silver beryllium tin sulfide (Ag2Be2SnS5) in #9 by r²SCAN+rVV10 -> mean atomic volume 19.2 Å^3/atom
Ga in #225 by r²SCAN -> enthalpy of formation 0.14 eV per atom